First-principles data

With r²SCAN with spin–orbit coupling, we obtain for C32H16I2N8Sn in P-1 a valence-band spin splitting of 0.00 meV, a VB spin-splitting coefficient α of 0.00 eV Å, a SOC-induced conduction-band spin splitting of 0.00 meV and a conduction-band spin-splitting constant α of 0.00 eV Å.
Calculations on ordered KHg₀.₅Zn₀.₅F₃ in Fm3̄m with r²SCAN with spin–orbit coupling yield a valence-band spin splitting of 0.00 meV, a VB spin-splitting coefficient α of 0.00 eV Å, a SOC-induced conduction-band spin splitting of 0.00 meV and a conduction-band spin-splitting constant α of 0.00 eV Å.
With r²SCAN with spin–orbit coupling, we obtain for ordered K₀.₅Na₀.₅GaH₄ in R3̄m a valence-band spin splitting of 0.00 meV, a VB spin-splitting coefficient α of 0.00 eV Å, a SOC-induced conduction-band spin splitting of 0.00 meV and a conduction-band spin-splitting constant α of 0.00 eV Å.
Calculations on NbCsN₂ in Fd3̄m with r²SCAN with spin–orbit coupling yield a valence-band spin splitting of 0.00 meV, a VB spin-splitting coefficient α of 0.00 eV Å, a SOC-induced conduction-band spin splitting of 0.00 meV and a conduction-band spin-splitting constant α of 0.00 eV Å.
Calculations on Cs₃AcAs₂O₈ in P3̄m1 with r²SCAN with spin–orbit coupling yield a valence-band spin splitting of 0.00 meV, a VB spin-splitting coefficient α of 0.00 eV Å, a SOC-induced conduction-band spin splitting of 0.00 meV and a conduction-band spin-splitting constant α of 0.00 eV Å.
Calculations on Sn₂TeS₆ in P3̄1m with r²SCAN with spin–orbit coupling yield a valence-band spin splitting of 0.00 meV, a VB spin-splitting coefficient α of 0.00 eV Å, a SOC-induced conduction-band spin splitting of 0.00 meV and a conduction-band spin-splitting constant α of 0.00 eV Å.
With r²SCAN with spin–orbit coupling, we obtain for disodium tungstate (Na₂WO₄) in Fd3̄m a valence-band spin splitting of 0.00 meV, a VB spin-splitting coefficient α of 0.00 eV Å, a SOC-induced conduction-band spin splitting of 0.00 meV and a conduction-band spin-splitting constant α of 0.00 eV Å.
Calculations on PbTl₃Na₃Cl₈ in R3̄m with r²SCAN with spin–orbit coupling yield a valence-band spin splitting of 0.00 meV, a VB spin-splitting coefficient α of 0.00 eV Å, a SOC-induced conduction-band spin splitting of 0.00 meV and a conduction-band spin-splitting constant α of 0.00 eV Å.
Calculations on C₅H₆OS₂ in P2₁/c with r²SCAN with spin–orbit coupling yield a valence-band spin splitting of 0.00 meV, a VB spin-splitting coefficient α of 0.00 eV Å, a SOC-induced conduction-band spin splitting of 0.00 meV and a conduction-band spin-splitting constant α of 0.00 eV Å.
Calculations on Y3AsTe3 in P63/m with r²SCAN with spin–orbit coupling yield a valence-band spin splitting of 0.00 meV, a VB spin-splitting coefficient α of 0.00 eV Å, a SOC-induced conduction-band spin splitting of 0.00 meV and a conduction-band spin-splitting constant α of 0.00 eV Å.
Calculations on Cs2TiO2S in Cmcm with r²SCAN with spin–orbit coupling yield a valence-band spin splitting of 0.00 meV, a VB spin-splitting coefficient α of 0.00 eV Å, a SOC-induced conduction-band spin splitting of 0.00 meV and a conduction-band spin-splitting constant α of 0.00 eV Å.
Calculations on ordered Cs₀.₅K₁.₅S in P4̄m2 with r²SCAN with spin–orbit coupling yield a valence-band spin splitting of 0.00 meV, a VB spin-splitting coefficient α of 0.09 eV Å and a SOC-induced conduction-band spin splitting of 0.00 meV.
Calculations on Sr7Sn(BO3)6 in R-3 with r²SCAN with spin–orbit coupling yield a valence-band spin splitting of 0.00 meV, a VB spin-splitting coefficient α of 0.00 eV Å, a SOC-induced conduction-band spin splitting of 0.00 meV and a conduction-band spin-splitting constant α of 0.00 eV Å.
With r²SCAN with spin–orbit coupling, we obtain for rubidium molybdenyl iodate (RbMoO₃(IO₃)) in Pna2₁ a valence-band spin splitting of 6 meV and a SOC-induced conduction-band spin splitting of 4 meV.
With r²SCAN with spin–orbit coupling, we obtain for LaNa₂CsCl₆ in R3 a valence-band spin splitting of 0.00 meV and a SOC-induced conduction-band spin splitting of 4 meV.
With r²SCAN with spin–orbit coupling, we obtain for Cu₃AgO₂ in R3̄m a valence-band spin splitting of 0.00 meV, a VB spin-splitting coefficient α of 0.00 eV Å, a SOC-induced conduction-band spin splitting of 0.00 meV and a conduction-band spin-splitting constant α of 0.00 eV Å.